With r2SCAN ΔSCF on r2SCAN+rVV10 geometries, we obtain for a surface Ta atom (bonded to 10 Ta, and to F and Cl of the adsorbate; level with the adsorbate-free surface's top heavy atom; one of 2 alike) beside reacted ClF3 (split into Cl (on Ta) and 3 × F (on Ta)) on bare Ta(110) slab (surface coverage 0.81 nm⁻²) (remark: its lab check passed, but had no case like this; other products may be lower) a Ta 4f7/2 binding energy (referenced to the Fermi level, calibrated to one measured line) of 22.28 eV, a Ta 4f7/2 relative binding energy (substrate line set to zero) of 0.71 eV, an initial-state contribution to the Ta 4f7/2 core-level shift relative to the substrate peak of 0.83 eV and a final-state term of ΔE$_B$(Ta 4f7/2) relative to the substrate peak of -0.12 eV.
With PBEsol ΔSCF on r2SCAN+rVV10 geometries, we obtain for a surface Ta atom (bonded to H and 5 N; 0.6 Å below the adsorbate-free surface's top heavy atom) beside intact adsorbed SiH(NMe2)3 on bare cubic TaN(100), distorted (coverage 0.65 per nm²) (remark: its lab check passed, but had no case like this; the thin slab distorts; the surface is metastable, as it has a lower form; the slab is probably too thin, so it may be 0.4 eV off; its calibration, in a metal, may not carry over) a Ta 4f7/2 binding energy (referenced to the Fermi level, calibrated to one measured line) of 23.67 eV.
With PBEsol ΔSCF on r2SCAN+rVV10 geometries, we obtain for a Ta atom (bonded to 5 Cl, and to O of the surface) of intact adsorbed TaCl5 on clean MgO(100) (surface coverage 0.71 nm⁻²) (remark: its lab check passed, but had no case like this; its calibration, in a metal, may not carry over; a bond of the surface opens; less sure, as electrons probably drifted into a level that the hole pulls down; less sure for a transition metal in a compound) a Ta 4f7/2 core-level binding energy (CLBE, from the surface's pre-adsorption vacuum level, aligned to one measured peak) of 30.64 eV.
Calculations on a Ta atom (bonded to 5 N, and to O of the surface) of intact adsorbed Ta(NMe2)5 on a-HfO$_2$ (6.7 OH/nm²) (surface coverage 0.84 nm⁻²) with r2SCAN ΔSCF on r2SCAN+rVV10 geometries (remark: its lab check passed, but had no case like this; one small patch, and a learned potential made the glass; its calibration, in a metal, may not carry over; a bond of the surface opens; less sure for a transition metal in a compound) yield a Ta 4f7/2 core-level binding energy (CLBE, from the surface's pre-adsorption vacuum level, aligned to one measured peak) of 29.40 eV.
With PBEsol ΔSCF on r2SCAN+rVV10 geometries, we obtain for a Ta atom (bonded to 5 Cl, and to 2 N of the surface) of intact adsorbed TaCl5 on bare GaN(10-10) (coverage 1.01 per nm²) (remark: its lab check passed, but had no case like this; partly dissociated, with a bond stretched by over 18%; its calibration, in a metal, may not carry over; less sure, as electrons probably drifted into a level that the hole pulls down; less sure for a transition metal in a compound) a Ta 4f7/2 core-level binding energy (CLBE, from the surface's pre-adsorption vacuum level, aligned to one measured peak) of 30.86 eV.